{"compound": "trigonal ZrMoN2(10-10) slab", "space_group": "P31m", "system": "film 15.1 angstroms in thickness", "method": "PET-OMat-S+D3(BJ) (machine-learned potential)", "surface energy [J/m2]": 3.2}
{"compound": "monoclinic Ga7P4As3", "space_group": "Cm", "system": "neutral missing gallium atom (site 6 of 7), supercell size: 42 atoms", "method": "TPSSh", "remark": "doubtful: the moment doesn't fit the electron count, so bands are partly filled on this k-mesh", "calculated widest gap near the Fermi level [eV]": 0.837, "calculated gap between filled and empty levels [eV]": 0.000, "net spin moment of the cell [μB]": 1.5, "largest spin moment on one atom [μB]": 0.199}